Task: estimate the r²SCAN result for aluminum iridium oxide (AlIrO4) (Cmmm).
Answer: mass density 7.96 g/cc, energy relative to competing phases 41 meV atom⁻¹, cohesive energy 5.52 eV per atom and electronic density of states at the Fermi level N(EF) 0.03 per eV per atom

Task: estimate the r²SCAN result for warwickite MgGaO(BO3).
Answer: mass density 4.27 g/cc, energy relative to competing phases -3 meV atom⁻¹ and cohesive energy 5.74 eV per atom

Q: What does r²SCAN give for tantalum ruthenium arsenide (TaRuAs) (F-43m)?
A: The mass density is 11.35 g/cc, the energy relative to competing phases is -26 meV atom⁻¹ and the cohesive energy is 6.23 eV per atom.

Q: What does GGA-PBE give for lithium copper zinc silicide (LiCuZnSi) (F-43m)?
A: The mass density is 5.19 g/cc, the energy relative to competing phases is 87 meV atom⁻¹, the cohesive energy is 2.81 eV per atom and the electronic density of states at the Fermi level N(EF) is 0.16 per eV per atom.

Task: estimate the r²SCAN result for intermetallic Ac2Pd5Ag (I4/mmm).
Answer: mass density 11.25 g/cc, energy relative to competing phases 69 meV atom⁻¹, cohesive energy 4.45 eV per atom and electronic density of states at the Fermi level N(EF) 0.13 per eV per atom

Q: What does r²SCAN+rVV10 give for Sr3NbAs3O (Pnma)?
A: The mass density is 4.48 g/cc, the energy relative to competing phases is -47 meV atom⁻¹ and the cohesive energy is 4.76 eV per atom.

Q: What does r²SCAN give for cesium niobium tin bromide (Cs2Nb3Sn5Br) (R-3m)?
A: The mass density is 5.16 g/cc, the cohesive energy is 3.92 eV per atom and the electronic density of states at the Fermi level N(EF) is 0.412 per eV per atom.

Task: estimate the r²SCAN+D4 result for zirconium telluride (Zr3Te4) (P2/m).
Answer: mass density 6.72 g/cc and electronic density of states at the Fermi level N(EF) 0.707 per eV per atom

Task: estimate the optB86b-vdW result for RbIn2BrCl2 (Immm).
Answer: mass density 3.74 g/cc and energy relative to competing phases 47 meV atom⁻¹

Q: What does r²SCAN+rVV10 give for intermetallic KPt (P63/mmc)?
A: The mass density is 6.44 g/cc, the energy relative to competing phases is 246 meV atom⁻¹, the cohesive energy is 3.49 eV per atom and the electronic density of states at the Fermi level N(EF) is 0.46 per eV per atom.

Q: What does r²SCAN+rVV10 give for mercury(I) oxide (Cmcm)?
A: The mass density is 12.04 g/cc, the energy relative to competing phases is 40 meV atom⁻¹ and the cohesive energy is 1.70 eV per atom.

Task: estimate the r²SCAN result for Ti2ZnN MAX phase.
Answer: mass density 5.59 g/cc, energy relative to competing phases 39 meV atom⁻¹, cohesive energy 5.05 eV per atom and electronic density of states at the Fermi level N(EF) 0.47 per eV per atom

Q: What does r²SCAN+rVV10 give for rubidium tetrachloropalladate (P4/mmm)?
A: The mass density is 3.18 g/cc, the energy relative to competing phases is -15 meV atom⁻¹ and the cohesive energy is 3.29 eV per atom.

Task: estimate the r²SCAN result for cesium cadmium zirconium selenide (Cs2CdZrSe4) (Fddd).
Answer: mass density 3.00 g/cc, energy relative to competing phases 113 meV atom⁻¹ and cohesive energy 3.59 eV per atom

Task: estimate the r²SCAN result for strontium palladium hydride (SrPd3H) (Pm-3m).
Answer: mass density 8.95 g/cc, energy relative to competing phases 91 meV atom⁻¹, cohesive energy 3.69 eV per atom and electronic density of states at the Fermi level N(EF) 0.22 per eV per atom

Q: What does r²SCAN give for rubidium ditungstate (P21/c)?
A: The mass density is 6.34 g/cc, the energy relative to competing phases is -19 meV atom⁻¹ and the cohesive energy is 5.78 eV per atom.

Task: estimate the GGA-PBEsol result for zinc fluoride (Zn2F5) (Cmmm).
Answer: mass density 3.95 g/cc and electronic density of states at the Fermi level N(EF) 0.40 per eV per atom

When PbSe (Fm-3m) is measured, the density is 8.1 g/cm³ (clausthalite, cubic, single crystal) and the cohesive energy is 523 kJ/mol, or 2.71 eV per atom (heats of formation).
Q: What does r²SCAN+rVV10 give for rock-salt PbSe (Fm-3m)?
A: The mass density is 8.21 g/cc, the energy relative to competing phases is -358 meV atom⁻¹ and the cohesive energy is 3.57 eV per atom.

Task: estimate the GGA-PBEsol result for Ba3SrSn3Si (Pmm2).
Answer: mass density 5.21 g/cc and electronic density of states at the Fermi level N(EF) 0.37 per eV per atom

Q: What does r²SCAN give for NaCu2Si2 (I4/mmm)?
A: The mass density is 4.39 g/cc, the energy relative to competing phases is 47 meV atom⁻¹, the cohesive energy is 3.68 eV per atom and the electronic density of states at the Fermi level N(EF) is 0.37 per eV per atom.

Q: What does r²SCAN give for Sr3WO4F4 (I-42m)?
A: The mass density is 5.10 g/cc, the energy relative to competing phases is 36 meV atom⁻¹ and the cohesive energy is 5.88 eV per atom.

Task: estimate the r²SCAN+rVV10 result for cesium scandium chloride (CsScCl3) (P63/mmc).
Answer: mass density 3.40 g/cc, energy relative to competing phases 4 meV atom⁻¹ and cohesive energy 4.16 eV per atom

Task: estimate the r²SCAN result for rubidium palladium hydride (RbPdH3) (Pm-3m).
Answer: mass density 5.55 g/cc, cohesive energy 2.49 eV per atom and electronic density of states at the Fermi level N(EF) 0.154 per eV per atom

Q: What does r²SCAN give for cesium palladium arsenide (CsPd2As2) (P4/mmm)?
A: The mass density is 6.35 g/cc, the energy relative to competing phases is 125 meV atom⁻¹, the cohesive energy is 3.37 eV per atom and the electronic density of states at the Fermi level N(EF) is 0.82 per eV per atom.

Experiment gives Pb(SCN)2 (C2/c) a density of 3.82 g/cm³ (given as specific gravity).
Q: What does r²SCAN+rVV10 give for lead thiocyanate (C2/c)?
A: The mass density is 4.18 g/cc, the energy relative to competing phases is 250 meV atom⁻¹ and the cohesive energy is 4.85 eV per atom.

Task: estimate the r²SCAN result for lithium uranium molybdenum oxide (Li2UMo2O10) (P-1).
Answer: mass density 4.40 g/cc, energy relative to competing phases -2 meV atom⁻¹ and cohesive energy 5.73 eV per atom

Task: estimate the r²SCAN+rVV10 result for cesium scandium iodide (Cs3ScI6) (Fm-3m).
Answer: mass density 3.85 g/cc, energy relative to competing phases 97 meV atom⁻¹ and cohesive energy 3.12 eV per atom

Q: What does r²SCAN give for tantalum niobium aluminum boride (Ta2NbAlB8) (P6/mmm)?
A: The mass density is 8.71 g/cc, the cohesive energy is 6.83 eV per atom and the electronic density of states at the Fermi level N(EF) is 0.24 per eV per atom.

As measured, K2ZnO2 (orthorhombic, Ibam) has a density of 3.36 g/cm³.
Task: estimate the r²SCAN result for potassium zinc oxide (K2ZnO2) (I4/mmm).
Answer: mass density 2.92 g/cc and cohesive energy 3.21 eV per atom

Task: estimate the r²SCAN+rVV10 result for Cs2GeTe2S (P-1).
Answer: mass density 4.36 g/cc and cohesive energy 3.20 eV per atom

Task: estimate the r²SCAN result for GeSi (P63mc).
Answer: mass density 3.93 g/cc, energy relative to competing phases 17 meV atom⁻¹ and cohesive energy 4.26 eV per atom

Task: estimate the r²SCAN+rVV10 result for K2TiOS2 (C2/c).
Answer: mass density 2.58 g/cc, energy relative to competing phases 39 meV atom⁻¹ and cohesive energy 4.62 eV per atom